DFT-r2SCAN predicts that alpha-quartz-type GaAsO₄ has a ρ of 4.20 g/cm³ and a cohesive energy of the solid of 4.45 eV per atom. When it is measured, the density is 4.2 g/cm³ (hexagonal, calculated from X-ray cell).

DFT-r2SCAN predicts that ZrPd2Au (I4/mmm) has a ρ of 12.45 g/cm³, an energy relative to competing phases of 2 meV/atom, a cohesive energy of the solid of 5.08 eV per atom and a DOS at EF of 0.33 per eV per atom.